First-principles data

| compound | space group | system | method | remark | result |
|---|---|---|---|---|---|
| CaPt5 | P6/mmm | +2% biaxial strain in the (11-20) plane, other dimensions held | DFT-r2SCAN | - | electronic density of states near the Fermi level (within about 0.2 eV) 0.581 states/eV per atom |
| MgAlCH | P4/mmm, No. 123 | - | RPBE | - | electronic density of states near the Fermi level (within about 0.2 eV) 0.112 states/eV per atom; GH 79.28 GPa; Hill Young's modulus EH 193.0 GPa; c11 268.8 GPa; c12 43.31 GPa; c13 41.31 GPa |
| Hf6ZrN7 | C2/m, No. 12 | (001) biaxial strain, ε = +2.4% | LAK | - | electronic density of states near the Fermi level (within about 0.4 eV) 0.312 states/eV per atom |
| NaYZr2O6 | Cm, No. 8 | lattice fixed to that of NaLaZr2O6 | DFT-PBE | - | calculated energy gap 3.41 eV |
| Sr3Co2O5Cl2 | I4/mmm | - | revTPSS | - | total magnetic moment per atom 0.29 μ_B/atom |
| FeSeS | Pmn21, No. 31 | - | PBE+rVV10L | - | calculated energy gap 0.52 eV |
| V3Se4 | C2/m, No. 12 | (001) biaxial strain, ε = -1% | PET-OMat-S (machine-learned potential) | - | strain energy 1.681 meV per atom; average in-plane normal stress (+ tensile, − compressive) -1.517 GPa |
| LaTaN2O | Fmmm, No. 69 | under uniaxial strain of +2% in the [010] direction, other dimensions fixed | DFT-PBEsol | doubtful | me* 0.35 m₀ |
| Si3C2 | Cm, No. 8 | +1.6% strain applied along the [010] axis | DFT-PBEsol | - | electronic density of states near the Fermi level (within about 0.2 eV) 0.153 states/eV per atom |
| Fe2Pt3PdNi2 | Pmm2, No. 25 | -1.6% strain applied along the [001] axis | DFT-PBEsol | - | longest Pd bond length in the first coordination shell 2.735 Å; mean transverse normal strain 0.626 % |
| BaCdF2Cl2 | R-3m, No. 166 | - | PET-MAD-S 1.6+D3(BJ) (machine-learned potential) | - | E_f -2.45 eV per atom |
| HfCo5NiGe6 | Cmm2, No. 35 | - | vdW-DF-cx | doubtful: the result may owe much to the strain of another method's geometry | total magnetic moment per atom 0.02 μ_B/atom |